Calculated properties

[HSE06+D3(BJ)] ZnN6 [P21/c], +1.5% uniaxial strain along [010]: calculated lowest direct bandgap = 5.372 eV
[PBEsol+SOC] NdNi₄Cd [No. 216]: near-Fermi-level density of states (DOS, window half-width ≈ 0.2 eV) = 1.615 states/eV per atom, highest spin magnetic moment among all atomic sites = 2.812 Bohr magnetons, maximum on-site orbital magnetic moment (absolute value) = 1.968 Bohr magnetons